1. WFe2Ni (P4/mmm), biaxial ε∥ = +1.6%, (001) plane: PBEsol computed band gap 0.0 eV
2. HfNbTaTiC4 (P-1), biaxial ε∥ = -1.6%, (100) plane: HSE06 density of states within about 0.4 eV of the Fermi level 0.225 states/eV per atom, energy relative to the unstrained cell 11.98 meV/atom, mean in-plane stress, positive in tension -11.03 GPa